Computed values

Task: estimate the rev-vdW-DF2//r²SCAN+rVV10 result for SiMe3Cl adsorbed on bare α-MoO3(010) (molecularly adsorbed at 0.77 per nm²) (remark: not checked against measurements; at best metastable, as a reacted form is lower in r2SCAN+rVV10).
Answer: adsorption energy E_ads (negative = exothermic) -0.28 eV